Computed values

[r2SCAN meta-GGA] Sc2AsSe (space group P63/mmc): electron-phonon interaction constant λel-ph = 0.28, relative contribution of the three lowest phonon branches to λ = 9 %, superconducting transition temperature = 0.00 K, anisotropic superconducting transition temperature = 0.00 K, electronic heat capacity coefficient renormalised by electron-phonon coupling = 6.5 mJ/(K² mol of formula units), density of states at the Fermi level for both spins = 0.54 per eV per atom
[r2SCAN meta-GGA] tin triphosphide (space group R-3m): electron-phonon interaction constant λel-ph = 0.36, relative contribution of the three lowest phonon branches to λ = 22 %, superconducting transition temperature = 0.12 K, anisotropic superconducting transition temperature = 0.18 K, McMillan Tc = 0.14 K, superconducting transition temperature from the Allen–Dynes formula = 0.15 K
[PBEsol + SOC] Ca6Sn2ON (space group Fm-3m): electron-phonon interaction constant λel-ph = 0.22, relative contribution of the three lowest phonon branches to λ = 23 %, superconducting transition temperature = 0.00 K, anisotropic superconducting transition temperature = 0.00 K, electronic heat capacity coefficient renormalised by electron-phonon coupling = 14 mJ/(K² mol of formula units), density of states at the Fermi level for both spins = 0.49 per eV per atom
[r2SCAN meta-GGA] CaAu2 (space group Imma): electron-phonon interaction constant λel-ph = 0.33, relative contribution of the three lowest phonon branches to λ = 40 %, superconducting transition temperature = 0.00 K, anisotropic superconducting transition temperature = 0.00 K, electronic heat capacity coefficient renormalised by electron-phonon coupling = 2.9 mJ/(K² mol of formula units), density of states at the Fermi level for both spins = 0.31 per eV per atom
[r2SCAN meta-GGA] YAlGe (space group Cmcm): electron-phonon interaction constant λel-ph = 0.29, relative contribution of the three lowest phonon branches to λ = 19 %, superconducting transition temperature = 0.00 K, anisotropic superconducting transition temperature = 0.00 K, electronic heat capacity coefficient renormalised by electron-phonon coupling = 2.5 mJ/(K² mol of formula units), density of states at the Fermi level for both spins = 0.28 per eV per atom
[r2SCAN meta-GGA] CrB-type calcium monosilicide: electron-phonon interaction constant λel-ph = 0.24, relative contribution of the three lowest phonon branches to λ = 19 %, superconducting transition temperature = 0.00 K, anisotropic superconducting transition temperature = 0.00 K, electronic heat capacity coefficient renormalised by electron-phonon coupling = 2.0 mJ/(K² mol of formula units), density of states at the Fermi level for both spins = 0.35 per eV per atom
[r2SCAN meta-GGA] Sr2Cu2Zn (space group Immm): electron-phonon interaction constant λel-ph = 0.40, relative contribution of the three lowest phonon branches to λ = 51 %, superconducting transition temperature = 0.16 K, anisotropic superconducting transition temperature = 0.21 K, McMillan Tc = 0.19 K, superconducting transition temperature from the Allen–Dynes formula = 0.19 K
[r2SCAN meta-GGA] Ti2P (space group P-62m): electron-phonon interaction constant λel-ph = 0.67, relative contribution of the three lowest phonon branches to λ = 16 %, superconducting transition temperature = 6.2 K, anisotropic superconducting transition temperature = 7.8 K, McMillan Tc = 6.6 K, superconducting transition temperature from the Allen–Dynes formula = 6.8 K
[r2SCAN meta-GGA] SmRhGe (space group Pnma): electron-phonon interaction constant λel-ph = 0.55, relative contribution of the three lowest phonon branches to λ = 27 %, superconducting Tc without 4f moments = 1.3 K, SC transition temperature including gap anisotropy in the absence of 4f moments = 1.4 K, critical temperature Tc from McMillan's formula with 4f magnetism ignored = 1.5 K, Allen-Dynes superconducting critical temperature in the absence of 4f moments = 1.5 K
[r2SCAN meta-GGA] TiW (space group Amm2): electron-phonon interaction constant λel-ph = 0.52, relative contribution of the three lowest phonon branches to λ = 18 %, superconducting transition temperature = 1.6 K, anisotropic superconducting transition temperature = 1.7 K, McMillan Tc = 1.9 K, superconducting transition temperature from the Allen–Dynes formula = 1.9 K
[PBEsol + SOC] YPtIn (space group P-62m): electron-phonon interaction constant λel-ph = 0.51, relative contribution of the three lowest phonon branches to λ = 21 %, superconducting transition temperature = 1.0 K, anisotropic superconducting transition temperature = 1.2 K, McMillan Tc = 1.1 K, superconducting transition temperature from the Allen–Dynes formula = 1.2 K
[r2SCAN meta-GGA] α-ThSi2-type lanthanum disilicide: electron-phonon interaction constant λel-ph = 0.53, relative contribution of the three lowest phonon branches to λ = 21 %, superconducting transition temperature = 1.9 K, anisotropic superconducting transition temperature = 1.9 K, McMillan Tc = 2.2 K, superconducting transition temperature from the Allen–Dynes formula = 2.3 K; vs measured: superconducting temperature = 2.3 K (tetragonal)
[r2SCAN meta-GGA] Zr3Zn3C (space group Fd-3m): electron-phonon interaction constant λel-ph = 0.66, relative contribution of the three lowest phonon branches to λ = 7 %, superconducting transition temperature = 4.5 K, anisotropic superconducting transition temperature = 4.8 K, McMillan Tc = 4.9 K, superconducting transition temperature from the Allen–Dynes formula = 5.1 K
[PBEsol + SOC] HfCuGe (space group I4/mmm): electron-phonon interaction constant λel-ph = 0.18, relative contribution of the three lowest phonon branches to λ = 23 %, superconducting transition temperature = 0.00 K, anisotropic superconducting transition temperature = 0.00 K, electronic heat capacity coefficient renormalised by electron-phonon coupling = 2.1 mJ/(K² mol of formula units), density of states at the Fermi level for both spins = 0.26 per eV per atom
[GGA-PBEsol] L10 iron palladium (space group P4/mmm): λep (minority spin) = 0.46, minority-spin transport electron-phonon coupling constant = 0.50
[PBEsol + SOC] Hf6GaBi2 (space group P-62m): electron-phonon interaction constant λel-ph = 0.16, relative contribution of the three lowest phonon branches to λ = 21 %, superconducting transition temperature = 0.00 K, anisotropic superconducting transition temperature = 0.00 K, electronic heat capacity coefficient renormalised by electron-phonon coupling = 7.7 mJ/(K² mol of formula units), density of states at the Fermi level for both spins = 0.31 per eV per atom